crystal & system & functional & remark & Ru 3d5/2 binding energy shift relative to the substrate peak [eV] & Ru 3d5/2 CLS in the initial-state approximation, relative to the substrate peak [eV] & final-state contribution to the Ru 3d5/2 core-level shift relative to the substrate peak [eV] \\
\hline
clean (110) surface of RuAl & surface Ru atom (bonded to H, 6 Al and 4 Ru, and to 2 C of the adsorbate; 0.2 Å above the adsorbate-free surface's top heavy atom) beside intact adsorbed acetylacetone (enol), 1.00 nm⁻² coverage & r2SCAN ΔSCF on r2SCAN+rVV10 geometries & its lab check passed, but had no case like this & 0.25 & 0.27 & -0.02 \\